DFT results

Within transition-state theory with Eckart tunneling on PW6B95-D3(BJ)//ωB97X-D3(BJ), the gas-phase protolysis Rh(EtCp)(cod) + HI → Rh(cod)I + EtCpH (EtCpH: 1-ethylcyclopentadiene, cod: 1,5-cyclooctadiene) (remark: the same calculation in ωB97M-V missed its lab check on rates) is found to have a log₁₀ of the rate coefficient in cm³ molecule⁻¹ s⁻¹ at 100 °C in the high-pressure limit of -18.9, a log₁₀ of the rate coefficient in cm³ molecule⁻¹ s⁻¹ at 200 °C in the high-pressure limit of -17.8, a log₁₀ of the rate coefficient in cm³ molecule⁻¹ s⁻¹ at 300 °C in the high-pressure limit of -17.1 and a log₁₀ of the rate coefficient in cm³ molecule⁻¹ s⁻¹ at 400 °C in the high-pressure limit of -16.6.
the gas-phase protolysis NbCl5 + CH3C(O)OH → Nb(CH3C(O)O)Cl4 + HCl was studied in transition-state theory with Eckart tunneling on PW6B95-D3(BJ)//ωB97X-D3(BJ) (remark: the same calculation in ωB97M-V missed its lab check on rates; overstated, as the saddle lies below the reactants), where its log₁₀ of the rate coefficient in cm³ molecule⁻¹ s⁻¹ at 100 °C in the high-pressure limit equals -14.1, its log₁₀ of the rate coefficient in cm³ molecule⁻¹ s⁻¹ at 200 °C in the high-pressure limit equals -14.1, its log₁₀ of the rate coefficient in cm³ molecule⁻¹ s⁻¹ at 300 °C in the high-pressure limit equals -14.0 and its log₁₀ of the rate coefficient in cm³ molecule⁻¹ s⁻¹ at 400 °C in the high-pressure limit equals -13.9.
Within transition-state theory with Eckart tunneling on PBE0-D3(BJ)//ωB97X-D3(BJ), the gas-phase reaction AlH(C$_{2}$H$_{5}$)$_{2}$ + H$_{2}$ → AlH$_{2}$(C$_{2}$H$_{5}$) + C$_{2}$H$_{6}$ (remark: the same calculation in ωB97M-V missed its lab check on rates) is found to have a log₁₀ of the rate coefficient in cm³ molecule⁻¹ s⁻¹ at 100 °C in the high-pressure limit of -24.1, a log₁₀ of the rate coefficient in cm³ molecule⁻¹ s⁻¹ at 200 °C in the high-pressure limit of -21.7, a log₁₀ of the rate coefficient in cm³ molecule⁻¹ s⁻¹ at 300 °C in the high-pressure limit of -20.1 and a log₁₀ of the rate coefficient in cm³ molecule⁻¹ s⁻¹ at 400 °C in the high-pressure limit of -18.9.
Within transition-state theory with Eckart tunneling on PBE0-D3(BJ)//ωB97X-D3(BJ), vapor-phase SiHCl insertion into a bond of GeH$_{4}$ producing GeH$_{3}$SiH$_{2}$Cl (remark: the same calculation in ωB97M-V missed its lab check on rates; a lower saddle may exist; may be far slower at low pressure) is found to have a log₁₀ of the rate coefficient in cm³ molecule⁻¹ s⁻¹ at 100 °C in the high-pressure limit of -11.6, a log₁₀ of the rate coefficient in cm³ molecule⁻¹ s⁻¹ at 200 °C in the high-pressure limit of -11.9, a log₁₀ of the rate coefficient in cm³ molecule⁻¹ s⁻¹ at 300 °C in the high-pressure limit of -12.0 and a log₁₀ of the rate coefficient in cm³ molecule⁻¹ s⁻¹ at 400 °C in the high-pressure limit of -12.0.
Within transition-state theory with Eckart tunneling on r2SCAN-D4//ωB97X-D3(BJ), the gas-phase abstraction Ru(cymene)(chd) + OH → Ru(cyclo[CH2CHCHCHCHCH])(cymene) + H2O (chd: 1,3-cyclohexadiene, cymene: p-cymene) (remark: not checked against measurements; overstated, as the saddle lies below the reactants) is found to have a log₁₀ of the rate coefficient in cm³ molecule⁻¹ s⁻¹ at 100 °C in the high-pressure limit of -9.4, a log₁₀ of the rate coefficient in cm³ molecule⁻¹ s⁻¹ at 200 °C in the high-pressure limit of -9.9, a log₁₀ of the rate coefficient in cm³ molecule⁻¹ s⁻¹ at 300 °C in the high-pressure limit of -10.4 and a log₁₀ of the rate coefficient in cm³ molecule⁻¹ s⁻¹ at 400 °C in the high-pressure limit of -10.7.
the gas-phase protolysis Cu(P(CH3)3)Cp + CH3OH → Cu(P(CH3)3)(CH3O) + CpH was studied in transition-state theory with Eckart tunneling on r2SCAN-D4//ωB97X-D3(BJ) (remark: the same calculation in ωB97M-V missed its lab check on rates), where its log₁₀ of the rate coefficient in cm³ molecule⁻¹ s⁻¹ at 100 °C in the high-pressure limit equals -20.9, its log₁₀ of the rate coefficient in cm³ molecule⁻¹ s⁻¹ at 200 °C in the high-pressure limit equals -19.6, its log₁₀ of the rate coefficient in cm³ molecule⁻¹ s⁻¹ at 300 °C in the high-pressure limit equals -18.7 and its log₁₀ of the rate coefficient in cm³ molecule⁻¹ s⁻¹ at 400 °C in the high-pressure limit equals -18.1.
Within transition-state theory with Eckart tunneling on PBE0-D3(BJ)//ωB97X-D3(BJ), the gas-phase reaction MoH2Cp2 + C6H5OH → MoH2(OC6H5)Cp + CpH (second reactant: a molecular model of a phenolic hydroxyl; surface modeled: an oxidised carbon mask, or a resist) (remark: not checked against measurements; part of the path wasn't followed, so the barrier may be higher) is found to have a log₁₀ of the rate coefficient in cm³ molecule⁻¹ s⁻¹ at 100 °C in the high-pressure limit of -37.1, a log₁₀ of the rate coefficient in cm³ molecule⁻¹ s⁻¹ at 200 °C in the high-pressure limit of -32.6, a log₁₀ of the rate coefficient in cm³ molecule⁻¹ s⁻¹ at 300 °C in the high-pressure limit of -29.6 and a log₁₀ of the rate coefficient in cm³ molecule⁻¹ s⁻¹ at 400 °C in the high-pressure limit of -27.5.
Within transition-state theory with Eckart tunneling on PW6B95-D3(BJ)//ωB97X-D3(BJ), gas-phase ligand exchange between SiH$_{2}$ClCH$_{3}$ and Al(CH$_{3}$)$_{3}$ to form SiH$_{2}$(CH$_{3}$)$_{2}$ and Al(CH$_{3}$)$_{2}$Cl (remark: not checked against measurements) is found to have a log₁₀ of the rate coefficient in cm³ molecule⁻¹ s⁻¹ at 100 °C in the high-pressure limit of -25.2, a log₁₀ of the rate coefficient in cm³ molecule⁻¹ s⁻¹ at 200 °C in the high-pressure limit of -23.0, a log₁₀ of the rate coefficient in cm³ molecule⁻¹ s⁻¹ at 300 °C in the high-pressure limit of -21.6 and a log₁₀ of the rate coefficient in cm³ molecule⁻¹ s⁻¹ at 400 °C in the high-pressure limit of -20.6.